compound  system  theory  remark  initial-state energy, E_IS, with the lone neutral dangling bond and HF in the gas phase as the energy zero [eV]  apparent reaction barrier measured from the isolated neutral dangling bond and gaseous HF [eV]  FS energy referenced to the separated reactants, neutral dangling bond and gas-phase HF [eV]
Ge dangling bond backed by two Si and one Ge near the interface of SiO2 on relaxed Si0.75Ge0.25(001)  1.4 Å into the Si0.75Ge0.25 from interface 1, total charge 0, reaction: Ge• + HF → Ge-F + H  RPBE  one path at one site in one model; the released atom ends up bonded, not free; not checked against measurements  0.47  1.89  1.07